First-principles data

According to r2SCAN with half a core hole, an O atom (of a hydroxyl; neighbours Ga at 1.93 Å (which has 4 O), Ga at 2.05 Å (5 O), In at 2.57 Å (5 O); H at 0.982 Å; 0.98 Å from the defect) at interstitial H (charge +1; as a hydroxyl; nearest metals Ga at 2.3 Å, Ga at 2.5 Å, In at 3.2 Å, Ga at 3.4 Å and In at 3.5 Å) in melt-quenched amorphous InGaZnO4 (quench rate 270 K/ps) (1 eV broadening, energy scale calibrated to ZnO's measured peak) (remark: not checked against measurements; a learned potential made the glass; includes a lasting rearrangement of the glass) has an O K-edge XANES peak cross-section (only peak) of 2.02 Mb.